Calculated properties

| Compound | Symmetry | Method | Heat of formation [eV per atom] |
|---|---|---|---|
| TiTa2Ru | I4/mmm | r²SCAN | -0.37 |